At the r2SCAN level, the (20-1) surface of Ba2UO2(PO4)2 (space group #12) (top layer Ba, then O) shows a perpendicular relaxation of the outermost barium atoms away from the slab's central plane of -0.37 Å.
According to r2SCAN, the (001) surface of LaRhSn2 (space group #63) (top layer LaRhSn2, then LaRhSn2) has a specific surface energy of 0.97 J/m².